First-principles data

GaInS2 in No. 160, 2D form, 3-layer | PBE+D3 (remark: doubtful) | ionization potential (IP): 6.25 eV
wurtzite MgO in No. 186, (11-20) surface, d_slab = 8.3 Å | DFT-PBEsol | ionization potential (IP): 5.65 eV; vs experiment: MgO (Fm-3m): ionisation energy = 6.7 eV (MIES)
B1 CaTe, (110) surface, d_slab = 15.6 Å | DFT (LDA) | ionization potential (IP): 4.17 eV
alpha-quartz GeO2, (0001) surface, d_slab = 5.6 Å | HSE06@PBE | ionization potential (IP): 9.37 eV